Simulation summary

compound  symmetry  case  method  remark  result
clean In$_{0.5}$Ga$_{0.5}$As(110) surface  -  surface Ga atom (bonded to 3 As, and to O of the adsorbate; 0.6 Å below the adsorbate-free surface's top heavy atom) beside intact adsorbed MoO2Cl2, surface concentration Γ = 0.69 nm⁻²  r2SCAN on r2SCAN+rVV10 geometries  the alloy is an ordered stand-in  Bader charge of Ga (ground state) 0.86 e; Bader charge of Ga (with the core hole, counting its charge) 0.84 e
added Ga atom in a-Ti$_{38}$B$_{25}$N$_{37}$  -  seeded in the largest open-volume sites and relaxed, site-averaged  r²SCAN  a learned potential made the glass  Bader charge of Ga (at rest) 0.43 e; Bader volume of Ga (at rest) 14.4 Å³; magnetic moment of Ga (at rest) 0 μB; distance from Ga to its nearest atom (at rest) 2.01 Å
1H-WSe$_{2}$ monolayer, free-standing, with two side-by-side Se vacancies in the upper Se plane and one Ga atom  -  in its adsorbed configuration, reached from the upper face  r2SCAN+rVV10  -  Bader charge of Ga 0.16 e; Hirshfeld moment of Ga 0.15 μB; net spin moment 1 μB; shortest Ga-W distance 2.50 Å
wurtzite GaN  -  Ga-site Sc adjacent to Ga-site In, charge state 0  r²SCAN  -  Bader charge of Ga (mean over 2 atoms 4.2 Å from the defect's centre) 1.61 e; Bader charge of N (one atom 4.5 Å from the defect's centre) -1.63 e; Bader charge of Ga (mean over 2 atoms 4.6 Å from the defect's centre) 1.61 e; Bader charge of Ga (one atom 4.7 Å from the defect's centre) 1.62 e
added Ga atom in a-Ru$_{50}$Ti$_{50}$  -  seeded in the largest open-volume sites and relaxed, site-averaged  r²SCAN  a learned potential made the glass  Bader charge of Ga (at rest) -0.27 e; Bader volume of Ga (at rest) 14.8 Å³; magnetic moment of Ga (at rest) 0 μB; distance from Ga to its nearest atom (at rest) 2.51 Å
monoclinic Ga$_{2}$O$_{3}$  -  H interstitial adjacent to Ga-site Ge, 0 charge state, on the gallium site with 4 oxygen neighbors between 1.84 and 1.87 Å  r²SCAN  -  Bader charge of Ga (one atom 3.6 Å from the defect's centre, the lower in value of 2 sorts there) 1.91 e; Bader charge of Ga (one atom 3.6 Å from the defect's centre, the higher in value of 2 sorts there) 2.00 e; Bader charge of Ga (one atom 3.7 Å from the defect's centre) 1.99 e; Bader charge of Ga (one atom 3.8 Å from the defect's centre) 1.91 e; Bader charge of Ga (one atom 4.2 Å from the defect's centre) 1.99 e
Nb2N  P-31m  Ga on Nb's site  r²SCAN  -  Bader charge of Ga 0.10 e; magnetic moment of Ga 0 μB; relaxation volume -0.3 Å³; shortest Ga-N distance 2.27 Å; shortest Ga-Nb distance 2.86 Å
added Ga atom in a-Ga$_{2}$O$_{3}$  -  charge state +3, averaged over the lowest-energy site in each cell  r²SCAN  a learned potential made the glass  Bader charge of Ga 1.96 e; net spin moment 0.0 μB